Simulation summary

As measured, Si (Fd-3m) has a shear modulus of 66.5 GPa and a Young's modulus of 170 GPa (single crystal, bulk value). r2SCAN+rVV10 predicts that open-framework Si (Si24) (Cmcm) has a shear modulus of 52 GPa and a tensile modulus of 129 GPa.
r²SCAN gives KCoP (P4/nmm, #129) a shear modulus of 12 GPa and a tensile modulus of 29 GPa.
r²SCAN predicts that TiV₂C₃ (I4/mmm, #139) has a shear modulus of 216 GPa and a tensile modulus of 523 GPa.
r²SCAN gives BaMn₂As₂ (I4/mmm, #139) a shear modulus of 30 GPa and a tensile modulus of 74 GPa.
r²SCAN gives KLuCr₂O₈ (I-4, #82) a shear modulus of 36 GPa and a tensile modulus of 96 GPa.
r²SCAN gives Mo2NiB2H (P4/mbm) a shear modulus of 142 GPa and a tensile modulus of 369 GPa.
r2SCAN+rVV10 predicts that Ag₃AuTe₂ (P-1, #2) has a shear modulus of 14 GPa and a tensile modulus of 38 GPa.
r²SCAN gives PaSc (I4₁/amd, #141) (non-spin-polarized) a shear modulus of 43 GPa and a tensile modulus of 106 GPa.